DFT results

CaSi2 in Pnma, orthorhombic | HSE06@PBE | calculated smallest direct gap: 0.949 eV
O8Si3Zr in P2/m, monoclinic | r²SCAN0 | calculated smallest direct gap: 4.053 eV